Calculated properties

- the gas-phase oxygen transfer Pt(CH2CHCH2)2 + N2O → PtO(CH2CHCH2)2 + N2: ωB97X-D3(BJ) Pt Hirshfeld charge (first reactant) 0.27 e, reacting N-O bond distance in reactant 2 1.18 Å, Mayer bond order of the reacting N-O bond in the second reactant 1.74, q_Hirshfeld(N) at the reaction site in reactant 2 0.22 e